Simulation summary

amorphous HfO2 surface at a coverage of 6.7 OH per nm², surface Hf atom (bonded to 6 O, and to N of the adsorbate; 3.0 Å below the adsorbate-free surface's top heavy atom) beside intact adsorbed aniline, coverage 0.84 per nm²; HSE06 ΔSCF on r2SCAN+rVV10 geometries (remark: its lab check passed, but had no case like this; one small patch, and a learned potential made the glass; less sure for a transition metal in a compound); core-level Hf 4f7/2 binding-energy shift (relative to the substrate's own line): 0.33 eV
gallium nitride (GaN) in No. 186, [0001](10-10) slip, between atomic planes 1.84 Å apart; HSE06 on r2SCAN geometries (remark: not checked against measurements; a relaxation didn't converge; the crystal came apart on this path, so it's no barrier to slip); unstable stacking fault energy (relaxed only along the normal): 4253 mJ/m²
α-GeTe in R3m, interstitial Ru, with the pure elements as reservoirs; r2SCAN+rVV10 with HSE06 band edges (remark: a lower state may be missing; not checked against measurements); formation energy with Fermi level in mid gap: 1.38 eV; most stable charge with Fermi level in mid gap: 0.00 e
amorphous indium gallium oxide with an atomic In:Ga ratio of 2:1, O atom (bonded to 3 In; 2.70 Å from the defect) at interstitial H (charge -1; as H on metal; nearest metals In at 1.9 Å, In at 1.9 Å, In at 2.8 Å, In at 3.0 Å and In at 3.3 Å); r²SCAN (remark: such values missed their lab check; a learned potential made the glass; usually not the lowest form at this charge; includes a lasting rearrangement of the glass); quadrupole coupling C_Q of ¹⁷O: 5.69 MHz; field-gradient asymmetry η: 0.26
reaction Ru(acac)3* → Ru(CH3C(O)CC(CH3)O)(acac)2* + H* on Ru/Si-terminated CsCl-type RuSi(110), acac: acetylacetonate; harmonic transition-state theory on rev-vdW-DF2 (remark: this method missed its lab check on barriers; the barrier may be too low, as DFT didn't follow the whole path); log10 of the forward rate constant in s⁻¹ (200 °C): 6.3; log10 of the forward rate constant in s⁻¹ (300 °C): 7.6; log10 of the forward rate constant in s⁻¹ (400 °C): 8.6; log10 of the backward rate constant in s⁻¹ (300 °C, per site at unit coverages): -5.3; log10 of the reaction probability per collision from the gas (300 °C): -4.7
reaction Rh(acac)(CO)2(g) + 3/2 Al(CH3)3(g) → Rh(s) + 3/2 Al(acac)(CH3)2(g) + 1/8 Hacac(g) + 3/8 CO2(g), Hacac: acetylacetone (enol), acac: acetylacetonate; rev-vdW-DF2 (remark: this method missed its lab check, putting depositions too far uphill); electronic reaction energy: -4.33 eV; reaction free energy with each gas at 1 bar (200 °C): -3.41 eV; reaction free energy with each gas at 1 bar (300 °C): -3.25 eV; reaction free energy with each gas at 1 bar (400 °C): -3.09 eV
Al substituting for Si at the coincidence interface of C54 TiSi2(001) with Si-terminated 3C-SiC(111), one solute atom per 0.59 nm², matched at 3:7 surface cells, rotated by 10.7°, SiC strained by 1.6% and 1%, with a the shortest axis and c the longest; RPBE (remark: the same calculation in r2SCAN missed its lab check; an idealized interface, with no sites tried inside the SiC; includes a transfer of charge that parted faces wouldn't have); Rice-Wang change in the work of separation per solute atom (negative if embrittling) (solute on the SiC fracture surface): -0.42 eV
4H-silicon carbide, interstitial tungsten atom, 4H polytype, charge +2; r²SCAN (remark: such values missed their lab check); initial-state C 1s binding-energy shift from the perfect crystal (one atom 2.1 Å from the defect's centre): 1.59 eV; initial-state C 1s binding-energy shift from the perfect crystal (one atom 2.2 Å from the defect's centre, the lower in value of 2 sorts there): 1.55 eV; initial-state C 1s binding-energy shift from the perfect crystal (one atom 2.2 Å from the defect's centre, the higher in value of 2 sorts there): 1.61 eV; initial-state C 1s binding-energy shift from the perfect crystal (mean over 2 atoms 2.3 Å from the defect's centre): 1.67 eV; initial-state C 1s binding-energy shift from the perfect crystal (one atom 2.4 Å from the defect's centre): 1.61 eV; initial-state C 1s binding-energy shift from the perfect crystal (one atom 3.6 Å from the defect's centre): 0.76 eV